Simulation summary

clean GaN(10-10) surface, Al atom (bonded to O and 2 C, and to N of the surface) of intact adsorbed AlMe2(OiPr), coverage 1.01 per nm² by HSE06 ΔSCF on r2SCAN+rVV10 geometries (remark: its lab check passed, but had no case like this; its calibration, in a metal, may not carry over; at best metastable, as a reacted form is lower) → core-level Al 2p3/2 binding energy (from the vacuum level of the adsorbate-free surface, calibrated to one measured line) 77.42 eV
baddeleyite-type HfO2, Y-In pair (Y_Hf–In_Hf), charge -1, spin 1/2, about C1 symmetry, nucleus: In with 7 O at 2.08 to 2.50 Å, part of the defect, 2.5 Å from the atom with the most spin by r2SCAN on HSE06 geometries (remark: this charge is never the stable one) → quadrupole coupling eQVzz/h of ¹¹⁵In 147 MHz, net spin on the atom (in its Voronoi cell) -0.002 electrons
Ag (Fm-3m), ruthenium impurity atoms dissolved by PBEsol on r2SCAN geometries (remark: the same calculation in r2SCAN missed its lab check on differences between solutes) → equilibrium activation energy of diffusion by vacancies, from its most stable site 2.35 eV
ferroelectric Pca2_1 Hf0.5Zr0.5O2(001) film sandwiched between Ti-terminated TiN(111) electrodes under short-circuit conditions, 8 cation planes thick, ordered alloy, rock-salt TiN strained to fit the film, abrupt single-domain model, polarization counted from cubic fluorite, with 1/2 N added for each outermost cation at its top interface by PBEsol on r2SCAN+rVV10 geometries (remark: not checked against measurements; a band edge is near the Fermi level in r2SCAN+rVV10, so carriers may spill into the film; electrons in the film probably pin an interface's barrier; such voltages were far off in lab checks, mostly with the wrong sign) → built-in voltage (top electron barrier minus bottom, at zero displacement field) 0.17 V
GaSb (space group F-43m) doped with 5.5×10²⁰ cm⁻³ Tl occupying 3.12% of the Ga sublattice, periodic array of neutral dopants, at the undoped r2SCAN+rVV10 lattice, no spin-orbit coupling by r2SCAN (remark: not checked against measurements) → dopant scattering potential for electrons (rms matrix element times cell volume, between states 0.89 Å⁻¹ apart and 0.14 eV from the band edge) 21 eV Å³
dissociation of adsorbed Si2H6 into adsorbed SiH3SiH2 and H on Co/Si-terminated CoSi(100) at a preadsorbed Si coverage of 13.7 nm⁻², 1.17 nm² cell by RPBE//rev-vdW-DF2 (remark: it binds differently on the clean surface) → energy of the transition state less that on the clean surface, both relative to the gas 1.88 eV
wurtzite Al0.75Sc0.25N:Si with 6.25% cation-site substitution and 2.08% of cation sites vacant for charge compensation, (0001) film at +2% biaxial strain, one quasi-random Al32Sc12Si3N48 cell, lowest unconstrained path found for polarization reversal in 48 formula units by HSE06 on r2SCAN+rVV10 geometries (remark: not checked against measurements) → switching barrier 55.2 meV per formula unit
ZnO (P63mc) with Y on 1.39% of the Zn sites (5.9×10²⁰ cm⁻³), periodic array of neutral dopants, at the undoped r2SCAN lattice, no spin-orbit coupling by LAK on r2SCAN geometries (remark: not checked against measurements) → shift on doping of the lowest level into which the valence band edge splits -0.259 eV, spectral weight of the lowest level into which the valence band edge splits 11 %, shift on doping of the second-lowest level into which the valence band edge splits 0.015 eV, spectral weight of the second-lowest level into which the valence band edge splits 85 %
rock-salt ZrN, vacancy-Ge pair (Va_Zr–Ge_Zr), in the lowest form on its migration path by r2SCAN (remark: a rival form or path lies close; not checked against measurements) → lowest principal value of the elastic dipole (positive if it expands the crystal) -3.1 eV, middle principal value of the elastic dipole (positive if it expands the crystal) -2.5 eV, highest principal value of the elastic dipole (positive if it expands the crystal) -2.5 eV
near-interface In_Si in an a-SiO2/a-InGaZnO4 stack, 2.1 Å into the amorphous SiO2 from interface 2, at a site bonded to 4 O, Fermi level at the VBM of amorphous InGaZnO4, against tetragonal In and Si by HSE06 (remark: one site in one model; includes a wider rearrangement of the stack; not converged with the cell's size; a hybrid's energy for a metal is a doubtful reference; not checked against measurements) → formation energy (charge +1) 4.49 eV, formation energy (charge 0) 5.97 eV, formation energy (charge -1) 6.82 eV
bare TiN(100) following iodine adsorption, 1.4 × 10¹⁴ cm⁻² I added, reaction 1/2 I2(g) → I(surface), 0.71 nm² cell by RPBE//r2SCAN+rVV10 (remark: not checked against measurements) → mean reaction energy (from zero up to this coverage) -1.49 eV
AlF(ads) → Al(ads) + F(ads) on Ni2Al3(10-11) (Al termination) by r2SCAN+rVV10//rev-vdW-DF2 (remark: this method puts whole depositions too far uphill) → reaction energy (each species adsorbed separately) -0.27 eV
mono-Cl-terminated Si(111), one Cl per top-layer Si, etch step F(g) → F (on the site's own Si), with none of the surface's bonds parted (the first reaction of F• near the Si-Si back bond of (*Si)3SiCl), 1.15 nm² cell by r2SCAN+rVV10 (remark: its electronic state is in doubt; the etchant has already bound at the start; the saddle may be that of another motion) → Si-F distance at the transition state (a bond that the reaction forms) 1.94 Å, lower bound on the transition state's imaginary frequency 223 cm-1
MoO2Cl2 on the fully C–H terminated 4H-SiC(000-1) surface, coverage 1.02 per nm², intact by r2SCAN+rVV10 (remark: the gap nearly closes, so it's sensitive to the cell and method) → net Bader charge on the adsorbate -0.10 e, vacuum level shift on adsorption 0.56 eV
Au (Fm-3m), free-standing 1.19 nm thick (111) film, 5 atomic layers, with 6.8 F atoms/nm² adsorbed in an ordered layer on the top face, 300 K, current along [1-21] by PBEsol + non-self-consistent spin-orbit coupling on rescaled r2SCAN geometries (remark: not checked against measurements) → ballistic conductance per width (Fermi level shifted by -0.2 eV) 11.4 G₀/nm, ballistic conductance per width (Fermi level shifted by -0.1 eV) 11.0 G₀/nm, ballistic conductance per width (Fermi level shifted by +0.1 eV) 11.4 G₀/nm, ballistic conductance per width (Fermi level shifted by +0.2 eV) 11.4 G₀/nm
pre-reactive complex for gas-phase ligand exchange between Hf(CH3)2I2 and Al(CH3)3 to form Hf(CH3)3I and Al(CH3)2I, singlet by ωB97X-D3(BJ) → Hf-I distance (bond that the reaction breaks) 2.70 Å, Hf-I Mayer bond order (bond that the reaction breaks) 1.20, Al-C distance (bond that the reaction breaks) 2.04 Å, Al-C Mayer bond order (bond that the reaction breaks) 0.72, Hf-C distance (bond that the reaction forms) 2.55 Å, Hf-C Mayer bond order (bond that the reaction forms) 0.45
isolated Pd adatom at a close-packed step edge of Ir(100) by r2SCAN+rVV10 (remark: this method missed its lab check on barriers) → hopping barrier on the upper terrace 0.896 eV, hopping barrier along the step's foot 0.598 eV, barrier for descending the step by a hop, from its upper edge 1.148 eV, Ehrlich-Schwoebel barrier by a hop (descent saddle less terrace saddle) 0.222 eV
O_i point defect near the interface of a-Al2O3 on a-InGaZnO4, 1.5 Å into the amorphous InGaZnO4 from interface 2, bonded to 1 Al + 1 O at charge 0, bonded to 1 Al + 2 In at charge -2 by TASK (remark: one site in one model; a metastable level in HSE06; the glass itself may hold the carrier; not converged with the cell's size; the same calculation in HSE06 missed its lab check) → transition level above valence band of amorphous InGaZnO4 (0/-1) 0.64 eV
ZnSnO3 (amorphous), reaction Sn-O + H2O → Sn-OH + H-O of one molecule with one Sn-O bond, lowest found in a search over such bonds by PBE0-D3(BJ) on r2SCAN+rVV10 geometries (remark: barely checked against measurements; a learned potential made the glass; probably about 0.2 eV too low, to judge by coupled cluster on molecules; the search is unsure in glasses with a metal; the molecule may have easier ways to react; the attacked bond doesn't fully break) → transition-state energy (relative to the free gas and the empty glass) 0.31 eV
beta-Ga2O3 (C2/m), Be on Ga's site next to a vacancy of O, on the Ga site with 4 O neighbours at a mean 1.84 Å and the O site with 3 Ga neighbours at a mean 1.91 Å, net spin 1 μB at charge 0 and 0 μB at charge -1, in a metastable form at charge -1 by HSE06 (remark: one charge is never the lowest (negative U); from an extrapolated curve; such barriers missed their lab check, and real ones can be far lower) → Marcus capture barrier (electron capture at charge 0) 0.21 eV
elementary step *SiBr2Cl → *SiBrCl + *Br over Sc/Si-terminated ScSi(010) (lattice parameters ordered c < a < b) by rev-vdW-DF2 (remark: the saddle has no imaginary mode on a rigid slab; the barrier may be too low, as DFT didn't follow the whole path) → Si-Br distance in the transition state (breaking bond) 2.83 Å, net Bader charge on the adsorbate in the transition state -1.18 e, zero-point correction to the forward barrier -0.01 eV
monoclinic P21/c Hf0.5Zr0.5O2 co-doped with Y (6.25%) and W (3.12%) on the cation sublattice, stress-free, one quasi-random Zr15Hf14Y2WO64 cell by r2SCAN+rVV10 (remark: not checked against measurements) → mean optical permittivity 4.77
orthorhombic MgZnO2 (Pmc2₁) doped with Mo at 3.12% of the Zn sites, i.e. 6.6×10²⁰ Mo per cm³, ordered alloy, periodic array of neutral dopants, at the undoped r2SCAN lattice, site symmetry 1, no spin-orbit coupling by LAK on r2SCAN geometries (remark: not checked against measurements; another form is close in energy, and other methods may prefer it) → band velocity relative to the undoped band's (corrected for the array's band folding, at the Fermi surface) 0.95, spectral weight kept by the unfolded band (at the Fermi surface) 93 %, share of the band on Mo (at the Fermi surface) 4.0 %, share of the band on the replaced atom before doping (at the Fermi surface) 1.0 %
a single Ag adatom on W(110) under 1.5% of biaxial tension by RPBE (remark: not checked against measurements) → hopping diffusion barrier in the easiest direction 0.163 eV
Mo2C (Pbcn), vacancy-mediated Cr diffusion, on Mo's site, paired with a vacancy of Mo, axes a < c < b by RPBE on r2SCAN geometries (remark: the same calculation in r2SCAN missed its lab check) → activation energy of diffusion at a fixed vacancy concentration 2.46 eV
Ge impurity in the Σ5 (001) twist GB of fcc Rh, one solute atom per 0.72 nm² by PBEsol (remark: only its sign in r2SCAN was checked against measurements) → Rice-Wang change in the work of separation per solute atom (negative if embrittling) (solute left where the cleavage finds it) -0.45 eV
polar orthorhombic (Pca21) Hf0.5Zr0.5O2 with Ta on 12.5% of the cation sites and N on 6.25% of the anion sites, stress-free, one quasi-random Hf14Zr14Ta4O60N4 cell by PBEsol → mean static permittivity (at fixed strain) 25.7, static permittivity along the long axis a (at fixed strain) 22.8, static permittivity along b (at fixed strain) 27.7, static permittivity along the polar axis c (at fixed strain) 26.8
WS2, recoiling S atom, 2H polytype, bonded to 3 W, 150-atom cell at 0 K, at r2SCAN+rVV10's lattice, kicked about 3° off [0001], 47° from pointing at a bonded neighbour, on a line that passes 0.2 Å from the S atom 3.1 Å ahead, one trajectory after a recoil of 35.7 eV by r2SCAN molecular dynamics (remark: may be off, as a trajectory didn't conserve energy well) → distance of the struck atom from its site (at 38.94 fs) 2.76 Å, distance of the struck atom from its site (at 59.87 fs) 3.58 Å, distance of the struck atom from its site (at 87.72 fs) 3.65 Å, distance of the struck atom from its site (at 132.47 fs) 2.45 Å, distance of the struck atom from its site (at 196.49 fs) 3.01 Å, distance of the struck atom from its site (at 296.44 fs) 4.70 Å
reaction 1/3 [CuI]3(g) + 1/4 SiH4(g) → Cu(s) + 1/4 SiI4(g) + 1/2 H2(g) by r2SCAN+rVV10//rev-vdW-DF2 (remark: this method missed its lab check, putting depositions too far uphill) → electronic reaction energy -0.67 eV, reaction free energy with each gas at 1 bar (200 °C) -0.66 eV, reaction free energy with each gas at 1 bar (300 °C) -0.66 eV, reaction free energy with each gas at 1 bar (400 °C) -0.66 eV
β-Si3N4(10-10) with 4.5 × 10¹⁴ NH2/cm² and 4.5 × 10¹⁴ NH/cm², etch step (*N)3Si(OH) + H2O(g) → (*N)2Si(OH)2 + *NH (H2O breaking the Si-N back bond, with a neighbouring group of the surface as the proton's relay), 1.32 nm² cell by r2SCAN+rVV10 → highest occupied level of the slab (before the step, relative to vacuum) -4.98 eV, lowest unoccupied level of the slab (before the step, relative to vacuum) -0.76 eV, change in the cell's outward dipole (with the products adsorbed, from the surface before the step) -0.12 e Å
amorphous indium-gallium oxide (3:1 In:Ga), O atom (bonded to 2 In and 2 Ga at 1.83 to 2.37 Å), defect-free, quenched sample 5 by r2SCAN (remark: such values missed their lab check; a learned potential made the glass; the sign means little, as η is near 1) → quadrupole coupling C_Q of ¹⁷O -2.91 MHz, field-gradient asymmetry η 0.93
Pmc21 MgZnO2 doped with 2.6×10^21 cm^-3 Ga on Mg sites (12.5% substitution), ordered alloy, periodic array of neutral dopants, at the undoped r2SCAN lattice, no spin-orbit coupling by LAK on r2SCAN geometries (remark: not checked against measurements) → computed band gap of the undoped host 2.852 eV